Calculated properties

When MgCN2 (Pnma) (at 6 GPa) is calculated with HSE06+BSE, the binding energy of the lowest Q = 0 exciton is 1.209 eV, the excitation energy of the lowest-lying bright excitonic state is 5.068 eV and the refractive index at λ = 589 nm from the Bethe–Salpeter equation is 1.921.
When MoFe3Si2 (P4/mmm) (+1.6% uniaxial strain along [001]) is calculated with DFT (r2SCAN), the DOS near EF (about ±0.2 eV) is 0.488 states/eV per atom, the strain-induced change in total energy is 3.131 meV/atom and the axial stress under uniaxial loading (tensile positive) is 5.329 GPa.